Calculated properties

Task: estimate the PBEsol result for Al2Ga2P3As (Pm) (+0.8% uniaxial strain along [100]).
Answer: hole mass (harmonic mean over directions) 0.293 m_e, energy relative to the unstrained cell 0.618 meV/atom and uniaxial stress, positive in tension 1.256 GPa

Task: estimate the HSE06 result for tetragonal YSc₄GaN₆ (P4mm, No. 99) (at 9 GPa).
Answer: computed band gap 0.90 eV

Task: estimate the HSE06 result for tetragonal LuTaO₄ (lutetium tantalate) (P4̄m2, No. 115).
Answer: computed smallest direct gap 4.249 eV

Q: What does PET-MAD-S 1.6 (machine-learned potential) give for trigonal Al₂GeGa₅ (P3m1, No. 156)?
A: The energy of formation is 0.16 eV per atom.

Q: What does PBE give for trigonal HfWN₂ (P3m1, No. 156) (remark: doubtful)?
A: The mean distance from the Hf site to its 4 nearest neighbours is 2.070 Å.

Task: estimate the LAK result for hexagonal MnRuAs (P6̄2m, No. 189) (+3% biaxial strain in the (0001) plane).
Answer: density of states within about 0.2 eV of the Fermi level 0.352 states/eV per atom, spin polarisation near the Fermi level 64.04 %, largest spin moment on one atom 4.035 μB, energy relative to the unstrained cell 5.486 meV/atom and mean in-plane stress, positive in tension 1.721 GPa

Task: estimate the r2SCAN result for tetragonal ReMoO₆ (P42₁2, No. 90).
Answer: volume 13.3 Å³ per atom

Task: estimate the GFN1-xTB (tight binding) result for trigonal InGaAlP₃ (P3m1, No. 156).
Answer: elastic constant C44 28.69 GPa

Task: estimate the PBE result for orthorhombic SrRu₂FeSn₆ (Cmcm, No. 63).
Answer: volume 23.1 Å³ per atom

Task: estimate the MACE-MPA-0 (machine-learned potential) result for MgCr2S4 (Fd-3m).
Answer: lowest optical phonon at the zone centre (negative if imaginary) 117.5 cm⁻¹

Task: estimate the PBEsol result for monoclinic Ti₂GeSi₃ (C2, No. 5).
Answer: density of states within about 0.2 eV of the Fermi level 0.367 states/eV per atom

Task: estimate the MACE-MPA-0 (machine-learned potential) result for ScAl2N3 (P63mc) (+2.25% shear strain between [1-100] and [11-20]).
Answer: energy relative to the unstrained cell 1.731 meV/atom and shear stress 2.069 GPa